First-principles data

Q: What does HSE06 on r2SCAN geometries give for an O atom (bonded to 2 In and 2 Zn; 2.96 Å from the defect) at interstitial H (charge -1; as a hydroxyl; nearest metals Zn at 2.2 Å, Zn at 2.4 Å, In at 2.6 Å, In at 2.6 Å and In at 2.7 Å) in amorphous InZnO_x (In/Zn = 1/1) (remark: such values missed their lab check; a learned potential made the glass; metals trap two of the electrons, and in HSE06 such forms are almost never as stable as charge +1; includes a lasting rearrangement of the glass)?
A: The ¹⁷O NMR quadrupolar coupling parameter C_Q is 2.47 MHz.

Task: estimate the HSE06 on r2SCAN geometries result for an O atom (of a hydroxyl; neighbours Ga at 1.84 Å (which has 4 O), In at 2.12 Å (5 O); H at 1.004 Å; 1.0 Å from the defect) at interstitial H (charge +1; as a hydroxyl; nearest metals Ga at 2.4 Å, In at 2.6 Å, Zn at 2.7 Å, Zn at 2.7 Å and Ga at 2.9 Å) in melt-quenched amorphous InGaZnO4 (quench rate 3 K/ps) (remark: such values missed their lab check; a learned potential made the glass; the sign means little, as η is near 1).
Answer: ¹⁷O NMR quadrupolar coupling parameter C_Q 5.69 MHz and EFG tensor asymmetry 0.76

Q: What does r²SCAN give for an O atom (bonded to 1 Ga and 2 Zn; 2.91 Å from the defect) at an O vacancy (charge 0; the missing O was bonded to 1 Ga and 3 Zn; nearest metals Ga at 1.6 Å, Zn at 1.8 Å, Zn at 2.5 Å, Zn at 2.7 Å and Ga at 3.6 Å) in amorphous GaZnO_x (Ga/Zn = 1/1) (remark: such values missed their lab check; a learned potential made the glass)?
A: The ¹⁷O NMR quadrupolar coupling parameter C_Q is 5.44 MHz and the EFG tensor asymmetry is 0.72.

Task: estimate the LAK on r2SCAN geometries result for an O atom (bonded to 2 In and 1 Ga; 2.61 Å from the defect) at interstitial H (charge -1; as H on metal; nearest metals In at 1.8 Å, In at 1.9 Å, Ga at 3.1 Å, In at 3.2 Å and In at 3.4 Å) in amorphous InGaO_x (In/Ga = 3/1) (remark: such values missed their lab check; a learned potential made the glass; usually not the lowest form at this charge; includes a lasting rearrangement of the glass).
Answer: ¹⁷O NMR quadrupolar coupling parameter C_Q 3.19 MHz

Q: What does HSE06 on r2SCAN geometries give for an O atom (bonded to 3 In; 2.67 Å from the defect) at interstitial H (charge +1; as a hydroxyl; nearest metals In at 2.6 Å, In at 2.6 Å, In at 2.7 Å, In at 3.1 Å and In at 3.3 Å) in amorphous In2O3 (remark: such values missed their lab check; a learned potential made the glass)?
A: The ¹⁷O NMR quadrupolar coupling parameter C_Q is 4.87 MHz.

Q: What does HSE06 on r2SCAN geometries give for an O atom (bonded to 1 In and 3 Ga at 1.91 to 2.25 Å) in amorphous In-Ga-Zn oxide (In:Ga:Zn = 4:2:3) (defect-free, quenched sample 6) (remark: such values missed their lab check; a learned potential made the glass)?
A: The ¹⁷O NMR quadrupolar coupling parameter C_Q is 2.53 MHz.

Q: What does r²SCAN give for an O atom (bonded to 2 In and 1 Zn; 1.82 Å from the defect) at interstitial H (charge -1; as a hydroxyl; nearest metals In at 2.6 Å, Zn at 2.6 Å, In at 2.7 Å, Zn at 2.7 Å and In at 2.8 Å) in a-In–Ga–Zn–O with cation ratio In:Ga:Zn = 5:1:6 (remark: such values missed their lab check; a learned potential made the glass; the structure isn't a minimum in HSE06; it may ionize in a larger cell; metals trap two of the electrons, and in HSE06 such forms are almost never as stable as charge +1; the sign means little, as η is near 1)?
A: The ¹⁷O NMR quadrupolar coupling parameter C_Q is 3.09 MHz and the EFG tensor asymmetry is 0.98.

Q: What does r²SCAN give for an O atom (bonded to 3 In and 1 Ga at 2.04 to 2.22 Å) in amorphous In-Ga-Zn oxide (In:Ga:Zn = 3:1:2) (defect-free, quenched sample 3) (remark: such values missed their lab check; a learned potential made the glass)?
A: The ¹⁷O NMR quadrupolar coupling parameter C_Q is -2.26 MHz and the EFG tensor asymmetry is 0.83.

Q: What does LAK on r2SCAN geometries give for an O atom (bonded to 1 In, 1 Ga and 1 Zn; 2.73 Å from the defect) at an O vacancy holding one H (charge +1; as H on metal; the missing O was bonded to 1 Ga and 2 Zn; nearest metals Ga at 1.8 Å, Zn at 1.9 Å, Zn at 2.3 Å, Zn at 2.6 Å and Ga at 3.3 Å) in amorphous In-Ga-Zn oxide (In:Ga:Zn = 1:3:6) (remark: such values missed their lab check; a learned potential made the glass)?
A: The ¹⁷O NMR quadrupolar coupling parameter C_Q is 4.13 MHz.

Task: estimate the HSE06 on r2SCAN geometries result for an O atom (bonded to 1 In, 1 Ga and 2 Zn; 3.32 Å from the defect) at interstitial H (charge +1; as a hydroxyl; nearest metals Zn at 2.5 Å, Zn at 2.6 Å, In at 2.7 Å, In at 2.8 Å and Ga at 2.9 Å) in a-In–Ga–Zn–O with cation ratio In:Ga:Zn = 1:1:2 (remark: such values missed their lab check; a learned potential made the glass; includes a lasting rearrangement of the glass).
Answer: ¹⁷O NMR quadrupolar coupling parameter C_Q -3.13 MHz

Q: What does LAK on r2SCAN geometries give for an O atom (bonded to 2 Ga and 1 Zn; 3.43 Å from the defect) at an O vacancy holding one H (charge -1; as H on metal; the missing O was bonded to 3 Ga; nearest metals Ga at 1.9 Å, Ga at 1.9 Å, Ga at 2.3 Å, Zn at 3.2 Å and Ga at 3.3 Å) in amorphous GaZnO_x (Ga/Zn = 2/1) (remark: such values missed their lab check; a learned potential made the glass; metals trap two of the electrons, and in HSE06 such forms are almost never as stable as charge +1)?
A: The ¹⁷O NMR quadrupolar coupling parameter C_Q is 5.79 MHz.

Task: estimate the HSE06 on r2SCAN geometries result for an O atom (bonded to 1 In and 3 Zn; 3.25 Å from the defect) at an O vacancy holding two H (charge +2; as one H on metal and a hydroxyl; the missing O was bonded to 4 Zn; nearest metals Zn at 2.0 Å, Zn at 2.3 Å, Zn at 2.3 Å, Zn at 2.3 Å and Zn at 3.5 Å) in a-In–Ga–Zn–O with cation ratio In:Ga:Zn = 1:1:4 (remark: such values missed their lab check; a learned potential made the glass).
Answer: ¹⁷O NMR quadrupolar coupling parameter C_Q 1.71 MHz

Q: What does r²SCAN give for an O atom (bonded to 3 In and 1 Zn; 2.63 Å from the defect) at an O vacancy holding two H (charge 0; as two H on metals; the missing O was bonded to 4 In and 1 Zn; nearest metals Zn at 1.7 Å, In at 2.4 Å, In at 2.6 Å, In at 2.7 Å and In at 2.7 Å) in amorphous InZnO_x (In/Zn = 5/1) (remark: such values missed their lab check; a learned potential made the glass)?
A: The ¹⁷O NMR quadrupolar coupling parameter C_Q is -1.61 MHz and the EFG tensor asymmetry is 0.87.

Task: estimate the r²SCAN result for an O atom (bonded to 2 Ga and 1 Zn; 3.14 Å from the defect) at an O vacancy (charge 0; the missing O was bonded to 3 Ga; nearest metals Ga at 1.5 Å, Ga at 1.7 Å, Ga at 2.6 Å, Ga at 3.4 Å and Zn at 3.4 Å) in a-In–Ga–Zn–O with cation ratio In:Ga:Zn = 1:2:1 (remark: such values missed their lab check; a learned potential made the glass).
Answer: ¹⁷O NMR quadrupolar coupling parameter C_Q -4.63 MHz and EFG tensor asymmetry 0.83